Formula  Symmetry  System  Method  Result
Sc3AsS2  Immm, #71  -  DFT-r2SCAN  phonon-limited resistivity at 300 K along the best direction in r2SCAN, with any correction for spin-orbit coupling 21.55 μΩ cm
MoRu8  I4/mmm, #139  -  DFT-r2SCAN  phonon-limited resistivity at 300 K along the best direction in r2SCAN, with any correction for spin-orbit coupling 24.65 μΩ cm
YRhGa3Ge  Cmcm, #63  spin-orbit: if heavy  DFT-r2SCAN  phonon-limited resistivity at 300 K along the best direction in r2SCAN, with any correction for spin-orbit coupling 19.07 μΩ cm; ratio of the highest to the lowest resistivity by direction in r2SCAN, with any correction for spin-orbit coupling 1.96; phonon-limited resistivity at 77 K by Ziman's formula in r2SCAN, with any correction for spin-orbit coupling 5.25 μΩ cm; rise of the phonon-limited resistivity with temperature at 300 K 0.350 % per K; Drude lifetime of the electrons at 300 K in r2SCAN, with any correction for spin-orbit coupling 9.1 fs; plasma energy in r2SCAN, with any correction for spin-orbit coupling 4.41 eV
Zr3Cu4Ge2  P-62m, #189  -  DFT-r2SCAN  phonon-limited resistivity at 300 K along the best direction in r2SCAN, with any correction for spin-orbit coupling 72.71 μΩ cm
FeB-type ZrSi  -  -  DFT-r2SCAN  phonon-limited resistivity at 300 K along the best direction in r2SCAN, with any correction for spin-orbit coupling 19.11 μΩ cm
CsCl-type ScZn  -  -  DFT-r2SCAN  phonon-limited resistivity at 300 K along the best direction in r2SCAN, with any correction for spin-orbit coupling 20.49 μΩ cm
V5GeSi2  I4/mcm  -  DFT-r2SCAN  phonon-limited resistivity at 300 K along the best direction in r2SCAN, with any correction for spin-orbit coupling 42.97 μΩ cm
PrAl2Si2  P-3m1, #164  -  DFT-r2SCAN  phonon-limited resistivity at 300 K along the best direction in r2SCAN, with any correction for spin-orbit coupling 13.03 μΩ cm